When the reaction O-SnI3* + H2O → O-SnI2(OH)* + HI (co-reactant's ligand exchange; following O-H* + SnI4 → O-SnI3* + HI; the grafted Sn is bonded to one O of the surface) on α-cristobalite SiO₂(101) with a single-silanol density of 4.9 nm⁻² (simulation cell of area 1.63 nm²) is calculated with HSE06-D3(BJ)//r2SCAN+rVV10, the calculated thin-slab band gap including surface states before the reaction is 3.79 eV, the position of the slab's highest filled level on the vacuum scale prior to the reaction step is -7.63 eV, the energy of the slab's lowest unoccupied state relative to the vacuum level before reaction is -3.85 eV, the calculated post-reaction bandgap of the thin slab with surface states included and any volatile product desorbed is 4.33 eV, the slab HOMO energy vs. vacuum after reaction (any gas-phase product removed) is -7.90 eV and the slab LUMO energy relative to vacuum after the reaction step (any gaseous product removed) is -3.57 eV.
When the etch step (*N)2Si(OH)2 + H2O(g) → (*N)Si(OH)3 + *NH (H2O breaking the Si-N back bond, with a neighbouring group of the surface as the proton's relay; once the site has reacted with 1 H2O) on amorphous Si3N4 with 4.3 NH2 and 4.3 NH per nm² (at the Si that starts bonded to O at 1.65, O at 1.66, N at 1.74 and N at 1.74 Å, whose 1.74 Å bond breaks, 1.16 nm² cell) is calculated with HSE06-D3(BJ)//r2SCAN+rVV10 (remark: one patch of a glass that a learned potential made; one site of one small amorphous model; the surface is metastable, as it has a lower form), the calculated band gap of the thin slab before the reaction step, including surface states is 4.32 eV, the vacuum-referenced highest occupied eigenvalue of the slab prior to the step is -5.19 eV and the slab LUMO energy vs. vacuum before the reaction step is -0.87 eV.